Computed values

## Al(CH3)Cl_ads on molybdenum (110)
rev-vdW-DF2 results
remark: a pose with a barely broken bond is lower; some starts fell apart, so it may be short-lived
closest Al(ads)–Mo(surf) contact: 2.71 Å
closest C(ads)–Mo(surf) contact: 2.43 Å
closest H(ads)–Mo(surf) contact: 2.17 Å
length of the Al–C bond in the adsorbed state: 2.09 Å
maximum C-H bond length within the adsorbate: 1.13 Å
length of the Al–Cl bond in the adsorbed state: 2.13 Å